First-principles data

Compound  System  Theory  Remark  ETS − E(separated reactants) [eV]  Activation energy from the adsorbed state [eV]  Final-state energy with products adsorbed, relative to reactants at infinite separation [eV]  Reaction energy from the separated reactants to the separated products [eV]
a-SiO₂ with a surface OH coverage of 4.1 per nm²  reaction [C5H13O2Si]* + Mo(CO)6 → [C5H13O2Si]Mo(CO)5* + CO at a full inhibitor layer of trimethoxy(propyl)silane (bound by Si(nPr)(OMe)3 + H* → SiC5H13O2* + CH4O; 2.8 per nm²), less one molecule per cell,, 1.45 nm² cell  rev-vdW-DF2//r2SCAN+rVV10  not checked against measurements; one patch of a glass that a learned potential made; the slab has a lower form  0.99  1.55  0.55  0.70